Simulation summary

Within HSE, La2Au in Pnnm (fixed La2Ir cell) is found to have a calculated band gap of 0.0 eV.
SrPbS2 in P4/mmm was studied in PET-OMat-S (machine-learned potential), where its shear modulus (Hill average) equals 28.76 GPa, its Young's modulus (Hill average) equals 72.18 GPa, its Poisson's ratio (Hill average) equals 0.255, its longitudinal speed of sound in a polycrystal equals 4.015 km/s, its transverse speed of sound in a polycrystal equals 2.304 km/s and its elastic Debye temperature equals 252.4 K.
HfZn5 in Cmmm was studied in HISS, where its calculated band gap equals 0.0 eV.
Within GGA-PBEsol, ZrAl2Si in Cmcm is found to have a formation energy of -0.5 eV per atom.
Mg2AuSn in P4/mmm was studied in GGA-PBEsol, where its resistivity at 300 K equals 8 μΩ cm.
Within r²SCAN, Nb2PtCu in C2/m is found to have a calculated band gap of 0.0 eV.
In4AlGaP2Sb4 in P1 was studied in HSE, where its hole mass (harmonic mean over directions) equals 0.121 m_e and its energy of mixing from In2AlPSb2 and In2GaPSb2 in the Cm structure equals 0.287 meV/atom.
Within HSE, LaLuZrGa2 in I-4m2 (at a pressure of 8 GPa) (remark: without LO-TO splitting) is found to have a highest zone-center phonon frequency of 249 cm⁻¹.
Ta2AgCu5 in P4/mmm was studied in SevenNet-0 (machine-learned potential), where its formation energy equals 0.1 eV per atom.
Within PET-MAD-S 1.6 (machine-learned potential), CdZn3S3Te in P3m1 (uniaxial strain ∥ [1-100]: -0.75%) is found to have a volume of 23 Å³ per atom.
Within LDA (VWN), Rh2CuAl in P4/mmm is found to have a density of states within about 0.2 eV of the Fermi level of 1.004 states/eV per atom and a mean Fermi velocity of 2.842 10⁵ m/s.
Within GGA-PBEsol, K3InBr4 in I4/mmm (+1.2% biaxial strain in the (001) plane) is found to have an energy relative to the unstrained cell of 1.299 meV/atom and a mean in-plane stress, positive in tension of 0.478 GPa.